Computed values

When a surface Mo atom (bonded to 2 O and 10 Mo, and to Cl of the adsorbate; 1.1 Å below the adsorbate-free surface's top heavy atom) beside reacted BCl3 (split into BCl2 (on Mo and O) and Cl (on Mo)) on Mo(110), with half a layer of O in threefold hollows (2×1) (coverage 0.89 per nm²) is calculated with RPBE ΔSCF on r2SCAN+rVV10 geometries (remark: its lab check passed, but had no case like this; other products may be lower), the Mo 3d5/2 BE (vs. E_F, one-point calibration to experiment) is 228.29 eV and the Mo 3d5/2 binding energy shift relative to the substrate peak is 0.40 eV.